Relaxed structures from a DFT study of these cases:
- tetrakis(dimethylamido)hafnium adsorbed on a full inhibitor layer of aniline (bound by aniline → C6H6N* + ½ H2; 3.5 per nm²) on W(110), with half a layer of O in threefold hollows (2×1)
- the reaction Hf(NMe2)4 → C8H23HfN4* + H* (by C-H scission, on the surface's metal atoms; Hf(NMe2)4 = tetrakis(dimethylamido)hafnium) at a full inhibitor layer of aniline (bound by aniline → C6H6N* + ½ H2; 3.5 per nm²) on W(110), with half a layer of O in threefold hollows (2×1)
- the reaction Hf(NMe2)4 → Hf(NMe2)3* + NMe2* (Hf(NMe2)4 = tetrakis(dimethylamido)hafnium) at a full inhibitor layer of aniline (bound by aniline → C6H6N* + ½ H2; 3.5 per nm²) on W(110), with half a layer of O in threefold hollows (2×1)
- tetrakis(dimethylamido)hafnium adsorbed on a full inhibitor layer of aniline (bound by aniline → C6H6N* + ½ H2; 3.5 per nm²), less one molecule per cell, on W(110), with half a layer of O in threefold hollows (2×1)
- the reaction Hf(NMe2)4 → C8H23HfN4* + H* (by C-H scission, on the surface's metal atoms; Hf(NMe2)4 = tetrakis(dimethylamido)hafnium) at a full inhibitor layer of aniline (bound by aniline → C6H6N* + ½ H2; 3.5 per nm²), less one molecule per cell, on W(110), with half a layer of O in threefold hollows (2×1)
- the reaction Hf(NMe2)4 → Hf(NMe2)3* + NMe2* (Hf(NMe2)4 = tetrakis(dimethylamido)hafnium) at a full inhibitor layer of aniline (bound by aniline → C6H6N* + ½ H2; 3.5 per nm²), less one molecule per cell, on W(110), with half a layer of O in threefold hollows (2×1)
- the reaction [C6H6N]* + Hf(NMe2)4 → NMe2* + [C6H6N]Hf(NMe2)3 (Hf(NMe2)4 = tetrakis(dimethylamido)hafnium) at a full inhibitor layer of aniline (bound by aniline → C6H6N* + ½ H2; 3.5 per nm²), less one molecule per cell, on W(110), with half a layer of O in threefold hollows (2×1)

They can include metastable forms and reference structures, such as a clean host or a free molecule. Learned potentials proposed many of the starting structures, and made any amorphous part.

A slab (C42H53HfN9O12W96), relaxed in r2SCAN+rVV10 with the first 48 atoms held:
213
Lattice="13.7798 0 0 -3.9889 12.308 0 0 0 32.5" pbc="T T F"
W 4.714 0.513 6
W 11.604 0.513 6
W 0.363 1.538 6
W 7.253 1.538 6
W 2.901 2.564 6
W 9.791 2.564 6
W 5.439 3.59 6
W 12.329 3.59 6
W 1.088 4.615 6
W 7.978 4.615 6
W 3.626 5.641 6
W 10.516 5.641 6
W -0.725 6.667 6
W 6.165 6.667 6
W 1.813 7.692 6
W 8.703 7.692 6
W -2.538 8.718 6
W 4.351 8.718 6
W 0 9.744 6
W 6.89 9.744 6
W 2.538 10.77 6
W 9.428 10.77 6
W -1.813 11.795 6
W 5.077 11.795 6
W 0 0 8.235
W 6.89 0 8.235
W 2.538 1.026 8.235
W 9.428 1.026 8.235
W 5.077 2.051 8.235
W 11.967 2.051 8.235
W 0.725 3.077 8.235
W 7.615 3.077 8.235
W 3.264 4.103 8.235
W 10.154 4.103 8.235
W -1.088 5.128 8.235
W 5.802 5.128 8.235
W 1.45 6.154 8.235
W 8.34 6.154 8.235
W 3.989 7.18 8.235
W 10.879 7.18 8.235
W -0.363 8.205 8.235
W 6.527 8.205 8.235
W 2.176 9.231 8.235
W 9.066 9.231 8.235
W -2.176 10.257 8.235
W 4.714 10.257 8.235
W 0.363 11.282 8.235
W 7.253 11.282 8.235
W 6.137 6.664 10.441
W 9.406 10.774 10.442
W 4.71 0.517 10.475
W 11.595 0.514 10.474
W 0.351 1.533 10.492
W 7.241 1.522 10.496
W 2.878 2.567 10.453
W 9.762 2.561 10.454
W 5.424 3.597 10.489
W 12.314 3.593 10.488
W 1.08 4.622 10.469
W 7.975 4.614 10.47
W 3.611 5.637 10.483
W 10.502 5.626 10.488
W -0.752 6.666 10.459
W 1.793 7.701 10.496
W 8.697 7.692 10.474
W -2.533 8.718 10.463
W 4.339 8.734 10.488
W -0.009 9.732 10.496
W 6.868 9.747 10.491
W 2.523 10.769 10.481
W -1.825 11.803 10.484
W 5.062 11.798 10.514
W 4.937 2.187 12.62
W 11.83 2.182 12.622
W 1.315 6.287 12.627
W 8.214 6.284 12.622
W 6.466 8.235 12.649
W 9.102 9.229 12.634
W -2.299 10.391 12.605
W 13.69 0.04 12.727
W 2.543 1.039 12.683
W 9.44 0.989 12.693
W 7.643 3.048 12.734
W 0.761 3.07 12.744
W 3.17 4.148 12.73
W 10.065 4.112 12.743
W -1.084 5.126 12.684
W 5.814 5.144 12.672
W 4.003 7.196 12.74
W 10.911 7.174 12.738
W 2.137 9.233 12.706
W 0.375 11.264 12.743
W 6.801 0.007 12.752
W -0.468 8.22 12.783
W 4.563 10.306 12.767
W 7.298 11.273 12.763
O 7.535 9.518 13.838
O 7.859 1.33 13.898
O 0.962 1.353 13.897
O -0.901 3.417 13.876
O 5.985 3.437 13.859
O 11.11 5.428 13.888
O 4.236 5.464 13.888
O 2.347 7.522 13.887
O 9.239 7.526 13.855
O 0.58 9.561 13.938
O -1.292 11.637 13.863
O 5.656 11.635 13.928
N 4.975 8.576 14.129
N 1.867 4.048 14.443
N 8.735 3.975 14.427
N 1.433 12.291 14.398
H 4.719 0.73 14.516
N -1.81 8.018 14.466
N 8.42 12.177 14.473
H 1.167 4.782 14.604
H 8.09 4.75 14.62
H 11.831 0.675 14.726
H -2.351 8.852 14.703
H 9.437 9.742 15.249
H 4.269 3.073 15.292
C 5.541 8.258 15.339
H 11.135 3.416 15.56
C 9.152 11.839 15.647
H 3.837 11.882 15.573
C 8.99 3.374 15.7
C 2.233 3.607 15.742
H 4.454 6.408 15.655
C -1.656 7.306 15.702
H 0.474 7.454 15.738
C 1.69 11.841 15.731
H 6.493 10.156 15.842
H 10.01 7.018 15.917
C 9.671 10.567 15.908
C 5.311 6.991 15.958
C 3.508 3.13 16.058
H 6.895 3.215 16.114
C 6.447 9.096 16.057
C 10.281 3.139 16.169
C 2.988 11.69 16.217
H -0.408 11.752 16.192
H 13.047 1.556 16.345
C -0.405 7.092 16.259
C 10.979 6.869 16.379
H 3.132 8.646 16.398
C 7.893 3.071 16.515
H 0.3 4.107 16.527
C 13.397 0.554 16.568
C 0.599 11.642 16.583
C 1.292 3.742 16.77
C 6.256 6.413 16.801
H 2.361 7.1 16.765
C 7.408 8.509 16.895
H 6.1 5.396 17.146
C -3.35 10.335 17.053
C 7.379 7.145 17.213
C 2.61 8.089 17.177
H -2.959 9.339 17.235
H 8.187 9.132 17.311
C 10.464 2.622 17.449
C 3.825 2.792 17.37
H 1.674 8.626 17.37
C -0.302 6.464 17.498
H 4.813 2.402 17.589
C 11.094 6.223 17.599
C 3.186 11.361 17.552
C 0.349 0.309 17.719
H 11.471 2.462 17.82
C 8.086 2.561 17.789
H 8.145 6.7 17.833
H 0.674 6.314 17.935
C 0.811 11.312 17.913
H 4.199 11.253 17.922
H 7.455 10.864 18.029
C -3.118 11.352 17.967
C 1.631 3.447 18.081
H 10.208 5.848 18.1
C -1.432 6.022 18.169
C 9.376 2.341 18.265
H 0.537 1.12 18.41
H 7.229 2.312 18.405
C 2.898 2.96 18.391
N 3.402 7.978 18.392
Hf 5.412 8.218 18.425
C 2.105 11.175 18.405
H -0.042 11.161 18.564
H 6.296 12.031 18.66
H 0.893 3.592 18.863
C 6.833 11.1 18.89
H -2.539 11.163 18.863
H -1.34 5.523 19.127
H 4.718 5.507 19.218
N 5.911 10.029 19.216
H 9.529 1.95 19.264
H 2.25 6.47 19.34
H 3.158 2.714 19.414
H 2.269 10.911 19.444
C 2.605 7.5 19.503
H 1.717 8.131 19.649
H 7.505 11.313 19.734
H 6.28 4.992 19.888
C 5.439 5.692 20.02
N 5.882 7.075 20.022
H 4.552 11.348 20.176
H 3.185 7.502 20.428
C 5.101 10.413 20.363
H 4.369 9.639 20.611
H 4.941 5.435 20.966
H 7.696 6.703 21.044
C 6.802 7.342 21.105
H 7.126 8.383 21.079
H 5.729 10.573 21.252
H 6.334 7.147 22.081

A slab (C38H54HfN9O12W96), relaxed in r2SCAN+rVV10 with the first 48 atoms held:
210
Lattice="13.7798 0 0 -3.9889 12.308 0 0 0 30" pbc="T T F"
W 4.714 0.513 6
W 11.604 0.513 6
W 0.363 1.538 6
W 7.253 1.538 6
W 2.901 2.564 6
W 9.791 2.564 6
W 5.439 3.59 6
W 12.329 3.59 6
W 1.088 4.615 6
W 7.978 4.615 6
W 3.626 5.641 6
W 10.516 5.641 6
W -0.725 6.667 6
W 6.165 6.667 6
W 1.813 7.692 6
W 8.703 7.692 6
W -2.538 8.718 6
W 4.351 8.718 6
W 0 9.744 6
W 6.89 9.744 6
W 2.538 10.77 6
W 9.428 10.77 6
W -1.813 11.795 6
W 5.077 11.795 6
W 0 0 8.235
W 6.89 0 8.235
W 2.538 1.026 8.235
W 9.428 1.026 8.235
W 5.077 2.051 8.235
W 11.967 2.051 8.235
W 0.725 3.077 8.235
W 7.615 3.077 8.235
W 3.264 4.103 8.235
W 10.154 4.103 8.235
W -1.088 5.128 8.235
W 5.802 5.128 8.235
W 1.45 6.154 8.235
W 8.34 6.154 8.235
W 3.989 7.18 8.235
W 10.879 7.18 8.235
W -0.363 8.205 8.235
W 6.527 8.205 8.235
W 2.176 9.231 8.235
W 9.066 9.231 8.235
W -2.176 10.257 8.235
W 4.714 10.257 8.235
W 0.363 11.282 8.235
W 7.253 11.282 8.235
W -0.741 6.666 10.444
W 4.713 0.507 10.467
W 11.603 0.514 10.469
W 0.352 1.527 10.493
W 7.246 1.533 10.492
W 2.876 2.562 10.457
W 9.774 2.575 10.464
W 5.428 3.593 10.49
W 12.317 3.601 10.496
W 1.088 4.612 10.474
W 7.981 4.62 10.473
W 3.616 5.631 10.491
W 10.517 5.649 10.508
W 6.137 6.666 10.457
W 1.813 7.691 10.486
W 8.682 7.705 10.489
W -2.551 8.726 10.45
W 4.35 8.719 10.471
W -0.013 9.734 10.48
W 6.881 9.733 10.493
W 2.514 10.767 10.457
W 9.406 10.769 10.465
W -1.828 11.796 10.492
W 5.063 11.803 10.488
W 4.957 2.163 12.614
W 11.854 2.167 12.612
W 1.337 6.265 12.62
W 8.206 6.26 12.609
W -0.469 8.263 12.644
W -2.284 10.322 12.647
W 4.593 10.368 12.61
W 6.799 0.019 12.747
W 2.556 0.998 12.679
W 9.455 1.02 12.682
W -1.054 5.141 12.7
W 5.822 5.114 12.688
W 4.029 7.167 12.748
W 10.924 7.162 12.701
W 2.2 9.218 12.691
W 9.092 9.211 12.696
W 7.294 11.264 12.746
W 13.685 0.006 12.75
W 0.767 3.065 12.754
W 7.677 3.077 12.758
W 3.179 4.105 12.753
W 10.074 4.125 12.795
W 6.437 8.22 12.766
W 0.406 11.27 12.752
O 9.286 7.494 13.848
O 0.969 1.311 13.877
O 7.86 1.322 13.881
O -0.902 3.423 13.875
O 5.998 3.405 13.861
O 4.229 5.428 13.889
O 11.131 5.515 13.907
O 2.344 7.513 13.864
O 0.56 9.501 13.866
O 7.5 9.526 13.899
O -1.268 11.608 13.869
O 5.627 11.621 13.859
N 1.931 3.824 14.474
N 8.809 3.863 14.515
N 5.146 8 14.484
N 1.527 12.122 14.467
N 8.404 12.114 14.462
H 11.786 0.582 14.742
H 4.905 0.581 14.758
H 1.386 4.618 14.81
H 8.216 4.627 14.84
H 4.551 8.778 14.774
H 4.001 11.416 15.312
H 11.271 3.263 15.44
H 7.49 6.958 15.356
H -0.626 7.326 15.401
H 4.404 3.47 15.484
H -2.948 11.474 15.478
C 2.301 3.051 15.631
C 5.376 7.209 15.65
C 9.14 3.069 15.661
C 1.878 11.417 15.661
C 8.692 11.385 15.663
C 6.624 6.662 15.939
C 3.198 11.07 15.949
C 10.467 2.796 15.996
C 3.634 2.931 16.021
H 0.849 8.079 16.026
H 0.272 2.521 16.071
H 0.014 5.072 16.147
C 9.997 11.097 16.056
H 6.611 11.195 16.134
H 7.084 2.759 16.171
H 10.934 7.288 16.317
H 3.331 7.377 16.27
C -0.156 7.745 16.318
H -0.155 11.364 16.336
C 1.305 2.429 16.387
C 8.112 2.548 16.449
C 4.298 6.943 16.5
C 7.621 10.968 16.458
H 1.577 5.777 16.632
H 9.942 5.856 16.593
H -0.731 8.635 16.593
C 0.87 11.091 16.569
H 9.252 7.484 16.81
C 0.551 5.57 16.977
C 6.768 5.795 17.02
C 10.154 6.875 16.959
C 10.756 1.968 17.079
C 3.967 2.168 17.138
C 3.494 10.353 17.105
H 7.74 5.368 17.234
C 10.222 10.373 17.224
H 11.79 1.752 17.328
H 4.523 10.08 17.314
H 5.007 2.082 17.434
N -0.136 6.771 17.378
C 1.643 1.676 17.502
C 8.407 1.734 17.533
H -2.539 10.15 17.527
C 4.454 6.096 17.584
C 7.855 10.25 17.62
C 1.175 10.397 17.73
C 9.73 1.427 17.843
H 0.621 4.854 17.799
C 5.687 5.497 17.837
C 2.976 1.533 17.877
C 9.158 9.942 18.002
C 2.485 10.005 17.994
H 0.863 1.178 18.068
H 7.6 1.308 18.118
H 3.602 5.878 18.219
H 7.018 9.908 18.22
N 10.568 6.873 18.348
H 0.377 10.118 18.41
H 11.932 4.253 18.602
H 9.959 0.769 18.673
H 3.239 0.933 18.74
H 5.804 4.816 18.671
H 9.34 9.346 18.887
H 2.718 9.436 18.886
H 9.241 5.346 18.992
Hf -1.308 6.952 19.042
C 9.53 6.383 19.232
H 8.619 6.995 19.166
H -0.608 3.364 19.496
C 12.342 4.081 19.605
N -0.936 8.646 20.13
H -2.71 9.757 20.135
H 11.553 3.592 20.195
N -1.001 5.326 20.211
H -1.238 10.74 20.204
H 9.867 6.397 20.274
H 0.986 7.802 20.351
H 0.952 9.567 20.465
C -1.7 9.797 20.544
C 0.392 8.652 20.714
H 0.336 4.466 21.603
C -0.529 5.145 21.562
H -1.78 9.862 21.64
H 0.359 8.582 21.812
H -0.224 6.1 21.995
H -1.309 4.717 22.21

A slab (C38H54HfN9O12W96), relaxed in r2SCAN+rVV10 with the first 48 atoms held:
210
Lattice="13.7798 0 0 -3.9889 12.308 0 0 0 30" pbc="T T F"
W 4.714 0.513 6
W 11.604 0.513 6
W 0.363 1.538 6
W 7.253 1.538 6
W 2.901 2.564 6
W 9.791 2.564 6
W 5.439 3.59 6
W 12.329 3.59 6
W 1.088 4.615 6
W 7.978 4.615 6
W 3.626 5.641 6
W 10.516 5.641 6
W -0.725 6.667 6
W 6.165 6.667 6
W 1.813 7.692 6
W 8.703 7.692 6
W -2.538 8.718 6
W 4.351 8.718 6
W 0 9.744 6
W 6.89 9.744 6
W 2.538 10.77 6
W 9.428 10.77 6
W -1.813 11.795 6
W 5.077 11.795 6
W 0 0 8.235
W 6.89 0 8.235
W 2.538 1.026 8.235
W 9.428 1.026 8.235
W 5.077 2.051 8.235
W 11.967 2.051 8.235
W 0.725 3.077 8.235
W 7.615 3.077 8.235
W 3.264 4.103 8.235
W 10.154 4.103 8.235
W -1.088 5.128 8.235
W 5.802 5.128 8.235
W 1.45 6.154 8.235
W 8.34 6.154 8.235
W 3.989 7.18 8.235
W 10.879 7.18 8.235
W -0.363 8.205 8.235
W 6.527 8.205 8.235
W 2.176 9.231 8.235
W 9.066 9.231 8.235
W -2.176 10.257 8.235
W 4.714 10.257 8.235
W 0.363 11.282 8.235
W 7.253 11.282 8.235
W -0.74 6.664 10.436
W -2.551 8.728 10.445
W 4.715 0.505 10.472
W 11.602 0.515 10.469
W 0.353 1.527 10.493
W 7.246 1.532 10.494
W 2.877 2.561 10.458
W 9.771 2.574 10.464
W 5.43 3.592 10.491
W 12.317 3.6 10.493
W 1.09 4.611 10.47
W 7.98 4.621 10.474
W 3.618 5.631 10.494
W 10.516 5.649 10.504
W 6.137 6.666 10.458
W 1.816 7.691 10.486
W 8.681 7.705 10.488
W 4.351 8.718 10.474
W -0.011 9.736 10.478
W 6.881 9.735 10.492
W 2.516 10.766 10.462
W 9.406 10.772 10.464
W -1.827 11.797 10.494
W 5.062 11.802 10.493
W 4.958 2.159 12.615
W 11.851 2.165 12.608
W 1.34 6.264 12.613
W 8.208 6.26 12.612
W -0.469 8.26 12.627
W -2.283 10.325 12.646
W 4.596 10.363 12.621
W 2.56 1.001 12.687
W 9.449 1.018 12.686
W 0.765 3.065 12.748
W -1.055 5.14 12.688
W 5.825 5.108 12.686
W 10.928 7.164 12.69
W 2.205 9.208 12.695
W 9.096 9.216 12.69
W 7.296 11.269 12.746
W 6.796 0.007 12.768
W 13.688 0.012 12.753
W 7.676 3.074 12.763
W 3.176 4.109 12.753
W 10.072 4.122 12.79
W 4.04 7.166 12.763
W 6.439 8.226 12.762
W 0.41 11.267 12.762
O 9.304 7.501 13.841
O 0.971 1.322 13.886
O 7.855 1.323 13.893
O -0.904 3.425 13.866
O 5.998 3.404 13.867
O 4.235 5.417 13.889
O 11.123 5.512 13.893
O 2.345 7.505 13.868
O 0.547 9.476 13.853
O 7.507 9.536 13.896
O -1.27 11.606 13.872
O 5.628 11.621 13.863
N 1.91 3.87 14.479
N 8.812 3.874 14.514
N 5.18 7.966 14.496
N 1.546 12.028 14.506
N 8.402 12.121 14.461
H 11.786 0.591 14.741
H 1.321 4.644 14.788
H 8.23 4.645 14.847
H 4.582 8.716 14.849
H 4.954 0.483 14.858
H 4.36 3.211 15.406
H 11.284 3.269 15.414
H 7.7 7.617 15.368
H 4.023 11.489 15.415
H -0.602 5.573 15.51
H -2.937 11.595 15.5
C 2.227 3.093 15.64
C 5.61 7.185 15.623
C 1.903 11.204 15.627
C 9.155 3.084 15.66
H 0.13 7.18 15.693
C 8.707 11.407 15.667
C 6.967 7.042 15.914
C 3.24 10.958 15.942
C 3.544 2.774 15.968
C 10.485 2.803 15.977
H 10.917 6.52 16.144
H -0.139 10.809 16.142
H 6.633 11.124 16.123
C 10.02 11.192 16.077
H 7.106 2.797 16.209
H 0.164 2.874 16.178
C -0.163 6.27 16.246
H 3.612 6.652 16.194
H -2.076 8.105 16.224
C 1.185 2.625 16.446
C 4.666 6.536 16.422
C 0.897 10.612 16.395
C 8.136 2.572 16.465
C 7.65 10.952 16.459
H 0.751 5.81 16.639
C -2.298 7.192 16.805
C 7.381 6.205 16.947
C 3.564 10.077 16.973
C 3.81 1.945 17.057
C 10.785 1.969 17.052
H 8.441 6.102 17.153
H 4.608 9.89 17.208
H 4.838 1.699 17.303
H 11.822 1.75 17.287
N -1.09 6.563 17.307
C 10.27 10.511 17.266
C 1.226 9.736 17.421
C 8.442 1.749 17.538
C 1.458 1.805 17.53
C 5.087 5.71 17.456
H 10.817 7.481 17.627
C 7.907 10.274 17.64
H -2.484 10.359 17.582
C 6.443 5.523 17.711
C 2.561 9.451 17.701
C 2.77 1.446 17.831
C 9.767 1.427 17.826
H 4.351 5.18 18.048
H 0.442 9.243 17.989
C 9.22 10.048 18.047
H 7.642 1.332 18.139
H 0.64 1.419 18.127
H 7.082 9.91 18.242
H 10.46 4.779 18.329
H 2.257 4.629 18.486
H 6.764 4.856 18.503
H 2.816 8.755 18.492
H 1.835 6.348 18.59
H 2.978 0.789 18.668
H 10.003 0.765 18.65
H 9.414 9.518 18.973
C 1.91 5.417 19.173
H 9.19 5.501 19.343
Hf -0.871 6.338 19.324
C 10.143 4.948 19.362
H -2.264 8.896 19.531
H -0.965 10.095 19.647
H 9.937 3.962 19.804
N 0.639 5.079 19.779
H 2.695 5.578 19.928
H 1.078 3.032 20.047
N 11.156 5.67 20.106
C -1.4 9.203 20.129
N -0.448 8.121 20.243
C 0.724 3.903 20.615
H 1.23 9.366 20.585
H -0.256 3.665 21.032
C 0.703 8.505 21.028
H 1.411 7.677 21.103
H -1.781 9.521 21.113
H 1.426 4.054 21.449
C 10.74 5.929 21.469
H 9.804 6.508 21.506
H 10.565 4.995 22.024
H 11.506 6.497 22.004
H 0.419 8.797 22.051

A slab (C30H30N5O12W96), relaxed in r2SCAN+rVV10 with the first 48 atoms held:
173
Lattice="13.7798 0 0 -3.9889 12.308 0 0 0 27.5" pbc="T T F"
W 4.714 0.513 6
W 11.604 0.513 6
W 0.363 1.538 6
W 7.253 1.538 6
W 2.901 2.564 6
W 9.791 2.564 6
W 5.439 3.59 6
W 12.329 3.59 6
W 1.088 4.615 6
W 7.978 4.615 6
W 3.626 5.641 6
W 10.516 5.641 6
W -0.725 6.667 6
W 6.165 6.667 6
W 1.813 7.692 6
W 8.703 7.692 6
W -2.538 8.718 6
W 4.351 8.718 6
W 0 9.744 6
W 6.89 9.744 6
W 2.538 10.77 6
W 9.428 10.77 6
W -1.813 11.795 6
W 5.077 11.795 6
W 0 0 8.235
W 6.89 0 8.235
W 2.538 1.026 8.235
W 9.428 1.026 8.235
W 5.077 2.051 8.235
W 11.967 2.051 8.235
W 0.725 3.077 8.235
W 7.615 3.077 8.235
W 3.264 4.103 8.235
W 10.154 4.103 8.235
W -1.088 5.128 8.235
W 5.802 5.128 8.235
W 1.45 6.154 8.235
W 8.34 6.154 8.235
W 3.989 7.18 8.235
W 10.879 7.18 8.235
W -0.363 8.205 8.235
W 6.527 8.205 8.235
W 2.176 9.231 8.235
W 9.066 9.231 8.235
W -2.176 10.257 8.235
W 4.714 10.257 8.235
W 0.363 11.282 8.235
W 7.253 11.282 8.235
W -0.74 6.665 10.441
W -2.551 8.727 10.446
W 4.715 0.506 10.47
W 11.604 0.514 10.47
W 0.353 1.529 10.492
W 7.247 1.532 10.492
W 2.875 2.562 10.458
W 9.773 2.575 10.465
W 5.429 3.592 10.489
W 12.317 3.601 10.494
W 1.088 4.613 10.473
W 7.981 4.62 10.473
W 3.616 5.631 10.493
W 10.517 5.649 10.506
W 6.137 6.665 10.456
W 1.814 7.691 10.487
W 8.682 7.705 10.487
W 4.351 8.718 10.472
W -0.012 9.735 10.478
W 6.881 9.736 10.492
W 2.516 10.766 10.459
W 9.406 10.772 10.464
W -1.828 11.798 10.493
W 5.064 11.802 10.492
W 4.957 2.161 12.611
W 11.854 2.166 12.61
W 1.338 6.265 12.622
W 8.208 6.258 12.61
W -0.467 8.263 12.632
W -2.282 10.32 12.643
W 4.597 10.363 12.618
W 2.558 1.001 12.684
W 9.455 1.016 12.686
W -1.057 5.141 12.699
W 5.825 5.11 12.685
W 10.927 7.163 12.697
W 2.204 9.211 12.694
W 9.093 9.212 12.689
W 6.799 0.008 12.759
W 13.686 0.01 12.755
W 0.765 3.066 12.753
W 7.678 3.074 12.757
W 3.174 4.11 12.753
W 10.074 4.122 12.795
W 4.035 7.165 12.756
W 6.438 8.218 12.76
W 0.41 11.267 12.755
W 7.3 11.269 12.751
O 9.294 7.499 13.841
O 0.97 1.32 13.885
O 7.856 1.32 13.884
O -0.904 3.428 13.874
O 6 3.404 13.86
O 4.235 5.421 13.887
O 11.123 5.515 13.902
O 2.346 7.51 13.868
O 0.552 9.483 13.858
O 7.5 9.524 13.89
O -1.267 11.608 13.865
O 5.63 11.618 13.864
N 1.915 3.859 14.484
N 8.81 3.858 14.516
N 5.173 7.971 14.489
N 1.541 12.058 14.487
N 8.423 12.082 14.48
H 4.942 0.517 14.82
H 11.812 0.54 14.794
H 1.339 4.635 14.81
H 8.226 4.629 14.848
H 4.576 8.732 14.821
H 11.253 3.138 15.407
H 4.39 3.276 15.39
H 7.651 7.366 15.386
H -2.901 11.461 15.415
H 4.015 11.456 15.387
C 2.264 3.068 15.63
C 5.522 7.181 15.634
C 1.888 11.271 15.634
C 8.748 11.307 15.643
C 9.12 3.046 15.653
C 3.595 2.793 15.943
C 6.852 6.893 15.941
C 10.434 2.697 15.962
C 3.217 10.991 15.95
C 10.068 11.021 15.981
H 0.217 2.757 16.175
H 7.06 2.849 16.202
H 3.473 6.901 16.194
H -0.162 10.996 16.192
H 6.686 11.044 16.164
C 1.249 2.544 16.432
C 4.504 6.671 16.442
C 0.868 10.772 16.447
C 7.71 10.821 16.444
C 8.078 2.572 16.453
C 10.696 1.834 17.025
C 3.901 1.953 17.012
C 7.154 6.052 17.011
C 3.518 10.171 17.036
C 10.345 10.217 17.084
H 4.94 1.742 17.246
H 8.192 5.836 17.242
H 11.721 1.564 17.257
H -2.403 9.997 17.334
H 4.555 9.956 17.272
C 1.56 1.714 17.499
C 8.346 1.719 17.513
C 4.812 5.84 17.509
C 1.176 9.967 17.534
C 7.994 10.028 17.544
C 9.654 1.33 17.792
C 2.887 1.399 17.782
C 6.137 5.51 17.787
C 2.501 9.647 17.823
C 9.313 9.711 17.863
H 0.763 1.288 18.096
H 7.528 1.332 18.11
H 4.012 5.426 18.112
H 0.377 9.57 18.149
H 7.182 9.632 18.145
H 9.859 0.646 18.608
H 3.126 0.734 18.604
H 6.374 4.845 18.609
H 2.737 9.002 18.661
H 9.53 9.077 18.714
